Calculated properties

According to r2SCAN+rVV10, a surface Pd atom (bonded to 9 Pd, and to Mo of the adsorbate; 0.1 Å below the adsorbate-free surface's top heavy atom; one of 2 alike) beside the adsorbed product of the step MoCl5 → MoCl4* + Cl* on bare Pd(111) (coverage 0.95 per nm²) (remark: may be in another magnetic state; the product may have lower forms) has a shortest bond length Pd-Pd of 2.66 Å, a longest bond length Pd-Pd of 2.80 Å and a bond length Pd-Mo (to the adsorbate) of 2.50 Å.